When an unsupported (011) nanosheet comprising 8 cationic layers of orthorhombic Pca21-HfO₂ (bulk P ∥ c, 1×2 cell, 3 × [OH⁻(ads) on the +P face, H⁺(ads) on the −P face] per 74 Å² cell) is calculated with PBEsol on r2SCAN+rVV10 geometries (remark: not checked against measurements; it may have no barrier to the lower form; sensitive to the arrangement of H; only metastable), the vacuum level offset ΔE_vac (positive polar face minus negative polar face) is 0.11 eV. When an O atom (bonded to 3 Si at 1.76 to 1.78 Å; 4.3 Å from the defect's centre; 3.0 Å into the amorphous SiO2 from the interface) at an O vacancy (charge +2; 4.8 Å into the amorphous SiO2 from the interface) in a stack of amorphous Al2O3 on amorphous SiO2 is calculated with HSE06 ΔSCF (remark: atoms' shifts narrowly missed their lab check; one small model of the interface; atoms move off their sites; includes this model's interface dipole), the O 1s BE shift (reference: mean peak position inside the amorphous Al₂O₃, defect absent) is 3.43 eV. We ran LC-ωPBE-D3(BJ)/SMD//B3LYP-D4 on the reaction of the OH⁻ anion with SiH₂(GeH₃)–GeH₃ (model compound for SiGe) that cleaves the Si–Ge linkage in water (1 M etchant, 4 more waters treated explicitly, direct channel with no intermediate adduct, distinct from the lowest-lying path found) (remark: this method missed its lab check; ωB97M-V's barriers for Ge and SiGe are far above those from measured etch rates) and found that its ΔG‡(25 °C, largest rise from reactants or any earlier minimum) is 60.7 kJ mol⁻¹. When an ordered monolayer of the amine C10H6F17N (R-NH2 → RNH2*, R = 1H,1H,2H,2H-perfluorodecyl) on clean (-111) surface of monoclinic ZrO₂ (coverage 2.25 molecules nm⁻², 1 per surface cell) is calculated with r2SCAN+rVV10 on rev-vdW-DF2 geometries (remark: not checked against measurements), the grafting energy per molecule from the vapour onto the ungrafted surface (favourable when negative) is -2.27 eV. We ran PBEsol ΔSCF on r2SCAN+rVV10 geometries on an O atom (in C4H10InO3; bonded to O and In; accepting an H bond from O) of the adsorbed product of the step O-InEt2* + O3 → O-InEt(OOOEt)* (earlier: InEt3 binds at O-H and loses Et as C2H6) on (101) face of alpha-cristobalite SiO₂ carrying 4.9 hydroxyls per square nanometre as single silanols (0.61 nm⁻² coverage) (remark: not checked against measurements; the product may have lower forms) and found that its O 1s core-level shift with respect to O bound to another O in gaseous O₃ is -3.94 eV. When the reaction Cr(CO)6 → Cr(CO)5* + CO (neutral ligand's displacement) on hydroxylated α-Al₂O₃(0001) with 15.3 bridging OH/nm² (lateral cell area of 1.37 nm²) is calculated with transition-state theory on r2SCAN+rVV10 (remark: not checked against measurements; the saddle may be that of another motion), the log10 of the rate constant in s⁻¹ from the adsorbed state at 300 °C is -0.5 and the log10 of the rate constant in s⁻¹ from the adsorbed state at 400 °C is 1.6. When Ni(acac)2 adsorbed on Al-terminated Ni2Al3(10-11) (acac: acetylacetonate) is calculated with optB88-vdW//rev-vdW-DF2 (remark: the same calculation in rev-vdW-DF2 missed its lab check), the chemisorption or physisorption energy (negative if bound) is -5.76 eV and the E_form using solid Ni and CH₄, H₂O and H₂ gases as references is 5.02 eV. We ran TASK on an O vacancy near the interface of monoclinic HfO2(001) on amorphous SiO2 (1.5 Å into the monoclinic HfO2 from interface 1) (remark: one site in one model; the defect moves or rebonds away from this site; its rebonding leaves an atom further out short of a bond; the same calculation in HSE06 missed its lab check) and found that its +2/0 transition energy with respect to the valence-band top of monoclinic HfO₂ is 3.53 eV and its 0/-2 transition energy with respect to the valence-band top of monoclinic HfO₂ is 5.01 eV. When an O atom (neighbours Ga at 1.82 Å (which has 4 O), Zn at 1.88 Å (3 O), In at 2.54 Å (4 O); 3.37 Å from the defect) at an O vacancy (charge 0; the missing O was bonded to 2 In and 1 Ga; nearest metals In at 1.5 Å, Ga at 1.9 Å, Zn at 3.0 Å, In at 3.1 Å and Ga at 3.4 Å) in low-density amorphous InGaZnO₄ (4.75 g/cm³) (1 eV line broadening, absolute energy scale set by the measured peak of ZnO) is calculated with LAK with a full core hole on r2SCAN geometries (remark: not checked against measurements; a learned potential made the glass; includes a lasting rearrangement of the glass), the oxygen K-edge photoabsorption cross section at peak 1 of 3 is 1.26 Mb, the oxygen K-edge photoabsorption cross section at peak 2 of 3 is 0.53 Mb and the σ_peak (O K-edge XAS, peak 3 of 3) is 0.47 Mb. When a C atom (in CF2; bonded to 2 F, and to 2 Si of the surface) of reacted CF2 (inserted into a surface Si-Si bond) on Si(100)-(2×1), with one F on each dimer atom (coverage 0.85 per nm²) is calculated with r2SCAN ΔSCF on r2SCAN+rVV10 geometries (remark: other products may be lower), the C 1s binding energy (referenced to the vacuum level of the adsorbate-free surface, calibrated to one measured line) is 293.61 eV. We ran HSE06 ΔSCF on r2SCAN+rVV10 geometries on a surface Si atom (bonded to 3 N and H; 0.3 Å below the adsorbate-free surface's top heavy atom) beside intact adsorbed GeH4 on bare (0001)-oriented β-Si₃N₄ surface (0.67 nm⁻² coverage) (remark: its lab check passed, but had no case like this; the surface is metastable, as it has a lower form; at best metastable, as a reacted form is lower) and found that its Si 2p3/2 binding energy (referenced to the vacuum level of the adsorbate-free surface, calibrated to one measured line) is 106.96 eV and its ΔBE(Si 2p3/2) vs. the substrate peak is 0.15 eV. We ran RPBE//rev-vdW-DF2 on *CH₃O → *CH₃ + *O on the Hf/N-terminated HfN(100) facet and found that its activation barrier relative to the adsorbed reactant is 2.11 eV. When the reaction SiH₃Cl* → SiH₂Cl* + H* on Si-terminated NiSi₂(111) precovered with 1.7 PF₃ per nm² (lateral cell area: 1.15 nm²) is calculated with rev-vdW-DF2 (remark: this method missed its lab check on clean surfaces' barriers), the activation barrier relative to the adsorbed reactant is 0.65 eV, the transition-state energy relative to the gas-phase reactant is 0.33 eV and the ΔETS relative to the clean surface (gas-phase reference for both) is 0.10 eV. When the point defect Liᵢ in Y₃Al₅O₁₂ garnet (using elemental reference phases for the atomic chemical potentials) is calculated with rev-vdW-DF2 with HSE06 band edges (remark: a lower state may be missing; not checked against measurements), the defect formation enthalpy with the Fermi energy at midgap is 0.04 eV and the energetically most favorable charge state, Fermi level halfway between VBM and CBM is 1 e. We ran r2SCAN on HSE06 geometries on the Hᵢ-Sc_{Hf} complex in ordered Hf₀.₅Zr₀.₅O₂ (Pc, No. 7) (polar orthorhombic phase, Hf and Zr in alternate (001) planes, charge +1, spin 1/2, about C1 symmetry, nucleus: Sc with 7 O at 2.05 to 2.32 Å and 1 H at 2.28 Å, part of the defect, 2.15 Å from the atom with the most spin) (remark: transition-metal guests' couplings missed their lab check) and found that its scandium-45 isotropic hyperfine constant is -17.3 MHz and its ⁴⁵Sc dipolar hyperfine coupling constant T (A∥ = a_iso + 2T) is -0.29 MHz. When the V_{Mg}-F_{O} complex in periclase (MgO) (charge 0, spin 1/2, about C4v symmetry, nucleus: O with 5 Mg at 2.14 to 2.23 Å, with the most spin) is calculated with HSE06 (remark: HSE06, which gave the structure, may spread the hole too far), the ¹⁷O isotropic hyperfine coupling constant is -47.2 MHz, the anisotropic ¹⁷O hyperfine coupling constant b (A∥ = a + 2b) is -116 MHz, the electric quadrupole interaction constant eQV_zz/h of O-17 is -14.6 MHz, the EFG asymmetry (Vxx − Vyy)/Vzz is 0.00, the Voronoi atomic spin population ρ is 0.783 electrons and the spin-up minus spin-down s occupation in the atom's PAW sphere is 0.012 electrons. When gaseous CF3CO (name: trifluoroacetyl radical) is calculated with G0W0@ωB97X-D3(BJ)//ωB97X-D3(BJ) (remark: not checked against measurements), the IE of occupied level 13, numbered from the top with degenerate levels merged is 22.2 eV, the IE of occupied level 14, numbered from the top with degenerate levels merged is 25.2 eV, the IE of occupied level 15, numbered from the top with degenerate levels merged is 35.1 eV and the IE of occupied level 16, numbered from the top with degenerate levels merged is 39.2 eV. When the substitutional Mn-Mn pair on Ru sites in hexagonal Ru (P6₃/mmc, No. 194) (96 sites, pair separation 4.25 Å, site-to-site distance 4.27 Å, 3 host atoms adjacent to both, ferromagnetic (parallel) spins) is calculated with RPBE on rescaled r2SCAN geometries (remark: the same calculation in r2SCAN missed its lab check on indium's pairs in Cu and Ag; the functionals find different magnetic states), the pair binding energy (positive when binding is favorable) is -0.008 eV. We ran HSE06 on r2SCAN geometries on an O atom (bonded to 4 In at 2.14 to 2.27 Å) in a-InGaO (In:Ga = 3:1) (sample 6, generated by quenching, no defect introduced) (remark: such values missed their lab check; a learned potential made the glass) and found that its C_Q (e²qQ/h) of ¹⁷O is -2.07 MHz. When the reaction IrCp(CO)* → Ir(Cp)* + CO* on Ir(100) is calculated with harmonic transition-state theory on RPBE//rev-vdW-DF2 (remark: an adsorbate's ring lies on the surface, and has nearly left its metal; an earlier saddle may be higher), the log10 of the forward rate constant in s⁻¹ at 200 °C is 4.8, the log10 of the forward rate constant in s⁻¹ at 300 °C is 6.1 and the log10 of the forward rate constant in s⁻¹ at 400 °C is 6.9. We ran r2SCAN-D4/SMD//B3LYP-D4 on the aqueous cleavage of the Ga-O bond of Ga(OH)2(H2O)-OIn(OH)2(H2O) (a cluster model of an oxide of In, Ga, Zn or Sn, such as IGZO or ITO) by oxalic acid (3 further explicit waters, etchant at 1 mol/L, a path on which the metal first binds the new group) (remark: this method missed its lab check; the metal has fewer neighbors than in many solids, so may react far more easily than its film; the metal may hold too few waters; ωB97M-V's barriers on metals are below measured ones; forms with a further bridge, which can be much lower, were left out) and found that its ΔG‡(25 °C, largest rise from reactants or any earlier minimum) is 52.5 kJ mol⁻¹ and its base-10 logarithm of the per-bond Eyring rate in s⁻¹ at 25 °C and an etchant concentration of 1 mol L⁻¹ is 3.6. When the point defect In_{C} in beta-SiC (1 × 10^20 defects per cm^3, each with charge +1 and 2 unpaired electrons, no phonon scattering by free carriers) is calculated with HSE06 (partly with r2SCAN force constants) + T-matrix and Boltzmann transport (remark: the same calculation in r2SCAN missed its lab check on dopants that give free carriers; the defect's scattering is probably a little low; leaves out scattering by the defect's spin or reorientation; may not be converged in the phonon mesh; rough, as its electronic state depends on the k-points), the LTC at 300 K with a 20 nm boundary MFP is 26.4 W/m-K, the LTC at 300 K with a 100 nm boundary MFP is 50.1 W/m-K and the LTC at 300 K with a 1000 nm boundary MFP is 71.3 W/m-K. We ran PBE0-D3(BJ)//ωB97X-D3(BJ) on the reactant adduct in the vapor-phase protolysis step PtCl₂(CO)₂ + H₂O₂ → Pt(OOH)Cl(CO)₂ + HCl (S = 0) (remark: not checked against measurements) and found that its H_rel (298 K, separated reactants as zero) is -26.0 kJ mol⁻¹. When an O atom (bonded to 4 In; 3.30 Å from the defect) at an O vacancy holding one H (charge +1; as H on metal; the missing O was bonded to 4 In; nearest metals In at 2.0 Å, In at 2.4 Å, In at 2.5 Å, In at 2.6 Å and In at 3.4 Å) in amorphous In₂O₃ is calculated with LAK on r2SCAN geometries (remark: such values missed their lab check; a learned potential made the glass), the C_Q (e²qQ/h) of ¹⁷O is -1.42 MHz. We ran ωB97M-V//ωB97X-D3(BJ) on gaseous Re(NH2NH)F5 (remark: spin-contaminated) and found that its spin multiplicity of the ground state is 2. When the point defect Na_{Ga} in beta-Ga₂O₃ (Ga site, CN = 6 (O), d_avg = 2.00 Å, M = 1 μB (q = +1), 0 μB (q = 0)) is calculated with DD-r2SCAN (remark: the host also self-traps holes; such barriers missed their lab check, and real ones can be far lower), the Marcus hole-capture barrier, q = 0 is 0.02 eV. We ran transition-state theory on rev-vdW-DF2//r2SCAN+rVV10 on the reaction O-H* + ZnEt2 → O-ZnEt* + C2H6 (first ligand exchange) on hydroxylated (0001) surface of hexagonal La₂O₃ with 10.0 OH groups per nm² (lateral cell area of 1.20 nm²) (remark: r2SCAN+rVV10 missed its lab check on barriers) and found that its log10 of the rate constant in s⁻¹ from the adsorbed state at 100 °C is 3.1, its log10 of the rate constant in s⁻¹ from the adsorbed state at 200 °C is 5.0, its log10 of the rate constant in s⁻¹ from the adsorbed state at 300 °C is 6.2 and its log10 of the rate constant in s⁻¹ from the adsorbed state at 400 °C is 7.1. When a Ga atom (with a share of the trapped electrons; neighbours O at 1.88, 1.89 and 2.01 Å; nearest metal Ga at 2.43 Å; 1.48 Å from the defect) at an O vacancy (charge 0; the missing O was bonded to 3 Ga; nearest metals Ga at 1.5 Å, Ga at 1.6 Å, Ga at 2.6 Å, Ga at 3.5 Å and Zn at 3.5 Å) in a-InGaZnO (In:Ga:Zn = 1:4:1) is calculated with r²SCAN (remark: not checked against measurements; a learned potential made the glass; with the core hole its sign may differ), the initial-state contribution to the Ga 1s binding energy shift from the average over Ga atoms in the defect-free film is -0.02 eV and the defect-induced initial-state shift in the Ga 1s binding energy of the same atom is -0.09 eV. We ran B2GP-PLYP-D3(BJ)//ωB97X-D3(BJ) on the gas-phase dissociation MoCl5(OSiMe3) → MoCl4(OSiMe3) + Cl (remark: not checked against measurements) and found that its dissociation energy at 0 K is 1.63 eV. When an uncharged 180° domain wall in an NbOI2-type monolayer of NbOClBr (Cl above, Br below) (started between two pairs of chains, two walls per 2 cells) is calculated with r2SCAN+rVV10 (remark: not checked against measurements; the wall may be at a saddle, and functionals differ widely), the domain wall formation energy (< 0 when stripe domains are lower in energy) is 0.13 meV/Å and the maximum polar displacement within a domain as a fraction of the single-domain value is 0.99. When adsorbed TiCl₄ on the Si-terminated (111) surface of C54-phase TiSi₂ at a CH₃ precoverage of 8.8 nm⁻² (lateral cell area: 1.36 nm²) is calculated with optB88-vdW//rev-vdW-DF2 (remark: the same calculation in rev-vdW-DF2 missed its lab check on clean surfaces; the surface itself rearranges; an adsorbed state may be short-lived; may include a further rebuilding of the surface; it binds differently on the clean surface), the adsorption energy penalty vs. the clean surface (positive = weaker binding) is 0.11 eV. When the Ti–N bond-breaking reaction of TiF₃-NHTi(OH)₃ (a cluster representing an oxidized titanium nitride surface) with F⁻ in water (1 M etchant, 3 more waters treated explicitly, bond from the metal to the incoming group forms first) is calculated with ωB97M-V/SMD//B3LYP-D4 (remark: this method missed its lab check; no saddle was found, so a constrained structure stands in for it; includes the metal's uptake of water; the metal may hold too few waters; forms with a further bridge, which can be much lower, were left out), the ΔE_elec of the Ti–N bond-breaking transition state TS2 vs. separated reactants is -149.9 kJ mol⁻¹.